First-principles data

| formula | symmetry | system | method | work function [eV] |
|---|---|---|---|---|
| HfTaTe<sub>4</sub> | P2/m, No. 10 | atomically thin sheet, 1 layer | PBE+D3(BJ) | 4.41 |